crystal; space group; theory; result
CaCuScTeSe2; Cmcm; DFT (r2SCAN); "modulus of the copper nuclear quadrupole coupling e²Qq/h 10.3 MHz; highest Cu NQR frequency 5.17 MHz; electric field gradient Vzz at Sc 1.27 ×10²¹ V/m²; scandium electric field gradient (EFG) asymmetry parameter 0.16; modulus of the scandium nuclear quadrupole coupling e²Qq/h 6.76 MHz; highest Sc NQR frequency 1.44 MHz"
Cs3TiOF5; I4mm, No. 107; DFT (r2SCAN); "modulus of the oxygen nuclear quadrupole coupling e²Qq/h 1.86 MHz; highest O NQR frequency 0.559 MHz"